Calculated properties

AgRbCs2I4 (space group I-42m, #121) | r2SCAN+rVV10 | magnetic moment: 0.00 μB/atom